Computed values

compound & symmetry & system & method & remark & result \\
\hline
Hf$_3$AlC & No. 63 & - & HSE & - & calculated band gap 0.00 eV \\
IrCoGe$_4$ & No. 123 & (101) surface, 13.3 Å thick film & r2SCAN+rVV10 & - & density of states within about 0.2 eV of the Fermi level 0.430 states/eV per atom \\
GeC (germanium carbide) & No. 187 & (11$\bar{2}$0) surface, 4.8 Å thick film & r²SCAN & - & surface energy 1.93 J/m² \\
NaBi$_3$O$_4$Br$_2$ & No. 38 & (110) surface, 3.9 Å thick film & HSE & - & surface energy 0.38 J/m² \\
KNa$_2$Cu$_3$P$_2$ & No. 166 & zinc dopant on a copper site, 1 of 12 replaced & r2SCAN+rVV10 & - & substitution energy 0.49 eV \\
MgMnSi & No. 129 & - & HSEsol & - & calculated band gap 0.00 eV \\
Mn$_4$ZnN$_3$ & No. 194 & - & MACE-MPA-0 (machine-learned potential) & - & energy of formation -0.27 eV per atom \\
SrMg$_5$Bi$_4$ & No. 164 & lutetium dopant on a strontium site, 1 of 4 replaced & GGA-PBEsol & - & calculated gap between filled and empty levels 0.000 eV \\
Cs$_2$RhF$_4$Cl$_2$ & No. 139 & - & r²SCAN & - & net moment 0.11 μB per atom \\
MnFe$_8$ & No. 139 & - & MEAM (force field) & - & lowest optical phonon at the zone centre (negative if imaginary) 107.7 cm⁻¹ \\
SmCo2Si2 & No. 139 & (101) facet, 7.2 Å film & GGA-PBEsol & - & work function 4.61 eV \\
BaRu2Ge2 & Fddd & neutral Ru-on-Ge antisite, 30-atom cell, from the pure elements & r²SCAN & - & defect formation energy 3.50 eV \\
KN$_2$O$_2$SF$_5$ & No. 11 & - & r2SCAN+D3(BJ) & doubtful & lattice constant c 10.57 Å \\
Rb2NiBr5 & I4mm & (100) surface, 11.1 Å film & HSE & - & ionization potential 6.94 eV \\
SrZn & No. 62 & - & r²SCAN & - & volume 31.4 Å³ per atom \\
RuCo$_2$Ni$_3$Al$_6$ & No. 107 & neutral cobalt vacancy (14-fold site), calculated in a cell of 24 atoms & PBEsol+DMFT & - & largest lasting moment of a d shell in the paramagnet 0.371 μB; largest instantaneous moment of a d shell 1.381 μB \\
Sc$_6$TaO$_{12}$ & No. 148 & - & GAM & - & density of states within about 0.4 eV of the Fermi level 0.599 states/eV per atom \\
Ba$_2$Zn & - & (110)-oriented film, t ≈ 12 Å, outermost Ba atoms replaced with Ca & GGA-PBEsol & - & mean distance to the nearest neighbour 3.174 Å; height between the outermost atoms 8.033 Å; distance from a replaced site to the nearest atom of the rest of the film 3.079 Å \\
La$_3$Pd$_2$CuAl$_3$ & No. 189 & - & HSE & doubtful: it includes the strain energy of another functional's geometry & energy of formation -0.77 eV per atom \\
TiAl (titanium aluminide) & No. 156 & neutral aluminum vacancy (site 2 of 5), calculated in a cell of 40 atoms & HSEsol & - & density of states within about 0.4 eV of the Fermi level 0.623 states/eV per atom \\
Pt$_4$Si & No. 129 & - & r2SCAN+rVV10 & - & density of states within about 0.4 eV of the Fermi level 0.560 states/eV per atom \\
K$_3$LaBr$_6$ & No. 148 & - & HSE & - & volume 41.8 Å³ per atom \\
HfWRuC & No. 187 & chromium dopant on a tungsten site, 1 of 8 replaced & HSE & - & density of states within about 0.4 eV of the Fermi level 0.425 states/eV per atom \\
Nb14WFe & P4/mmm & neutral Nb vacancy (site 4 of 5), 32-atom cell & LDA & doubtful & net spin moment of the cell 1.012 μB \\